First-principles data

a C dangling bond (backed by three Si, a C adatom over a second-layer C) with N in place of the C near the interface of SiO2 on the polar faces of 4H-SiC, 0.4 Å into the amorphous SiO2 from interface 1, the Si face, (0001), of 4H-SiC against SiO2 by r2SCAN (remark: one site in one model; shallow levels aren't counted; includes a wider rearrangement of the stack) => stable charge with the Fermi level at the VBM of 4H-SiC 2 e, stable charge with the Fermi level at the CBM of 4H-SiC -1 e